Ba-Ag-Pb compound BaAg2Pb2 [I4/mmm, no. 139] | r2SCAN | formation energy per atom: -0.34 eV atom⁻¹
low-temperature LaIr2Si2 | r2SCAN | formation energy per atom: -1.12 eV atom⁻¹
Ag3SbTe3 [Cc] | r2SCAN+rVV10 | formation energy per atom: -0.06 eV atom⁻¹
beta-MgCl2 [P-3m1, no. 164] | vdW-DF-cx | formation energy per atom: -2.05 eV atom⁻¹; vs lab value: MgCl2 (chlormagnesite, R-3m): formation enthalpy = -641.3 kJ/mol, or -2.216 eV/atom (298.15 K)
MgAl2TiN4 [P-3m1] | r2SCAN | formation energy per atom: -1.45 eV atom⁻¹
LiNbO3-type LiReO3 | PBE | formation energy per atom: -1.71 eV atom⁻¹
Al2CrTe4 [I4/m] | r2SCAN | formation energy per atom: -0.46 eV atom⁻¹
Sr2MgHg3Bi4 [P3m1] | r2SCAN+rVV10 | formation energy per atom: -0.43 eV atom⁻¹